Computed values

tetragonal CaMnRuAs2 (I-4m2) was studied in r²SCAN, where its per-atom electron population of the occupied As(4p) states equals 4.0 and its occupied As 4p band centre relative to EF equals -4.12 eV.
Within r²SCAN, orthorhombic HfNbMo6 (Amm2) is found to have a per-atom electron population of the occupied Hf(5d) states of 3.1, an occupied Hf 5d band centre relative to EF of -2.09 eV, a per-atom electron population of the occupied Nb(4d) states of 4.2, an occupied Nb 4d band centre relative to EF of -2.26 eV, a per-atom electron population of the occupied Mo(4d) states of 5.2 and an occupied Mo 4d band centre relative to EF of -2.32 eV.
hexagonal KCuTe (P6_3/mmc) was studied in r2SCAN+rVV10, where its per-atom electron population of the occupied K(3p) states equals 6.0, its normalized first moment of the occupied K 3p projected density of states about the VBM equals -14.78 eV, its per-atom electron population of the occupied Cu(3d) states equals 9.9, its normalized first moment of the occupied Cu 3d projected density of states about the VBM equals -2.52 eV, its per-atom electron population of the occupied Te(5s) states equals 1.8 and its normalized first moment of the occupied Te 5s projected density of states about the VBM equals -11.58 eV.
orthorhombic CaSn5 (Immm) was studied in r²SCAN, where its per-atom electron population of the occupied Sn(5s) states equals 1.6, its occupied Sn 5s band centre relative to EF equals -6.90 eV, its per-atom electron population of the occupied Sn(5p) states equals 2.6 and its occupied Sn 5p band centre relative to EF equals -2.95 eV.
Within r²SCAN, HfTiFe2Co2Al2 (P-4m2) is found to have a per-atom electron population of the occupied Co(3d) states of 7.9, a normalized first moment of the occupied Co 3d projected density of states about the VBM of -1.94 eV, a per-atom electron population of the occupied Al(3p) states of 2.5 and a normalized first moment of the occupied Al 3p projected density of states about the VBM of -3.22 eV.
Ni2CrO2(BO3) ludwigite was studied in r2SCAN+U, where its per-atom electron population of the occupied Ni(3d) states equals 8.2, its normalized first moment of the occupied Ni 3d projected density of states about the VBM equals -3.14 eV, its per-atom electron population of the occupied Cr(3d) states equals 4.1, its normalized first moment of the occupied Cr 3d projected density of states about the VBM equals -2.28 eV, its per-atom electron population of the occupied B(2p) states equals 1.0 and its normalized first moment of the occupied B 2p projected density of states about the VBM equals -6.13 eV.
cubic Cs2HgTeBr6 (Fm-3m) was studied in r2SCAN+rVV10, where its per-atom electron population of the occupied Te(5p) states equals 3.2, its per-atom electron population of the occupied Br(4p) states equals 5.5 and its occupied Br 4p band centre relative to EF equals -3.75 eV.
RbSrScF6 (Imma) was studied in r²SCAN, where its per-atom electron population of the occupied Rb(4p) states equals 6.0, its normalized first moment of the occupied Rb 4p projected density of states about the VBM equals -6.74 eV, its per-atom electron population of the occupied Sc(3d) states equals 1.0, its normalized first moment of the occupied Sc 3d projected density of states about the VBM equals -2.27 eV, its per-atom electron population of the occupied F(2p) states equals 5.7 and its normalized first moment of the occupied F 2p projected density of states about the VBM equals -1.28 eV.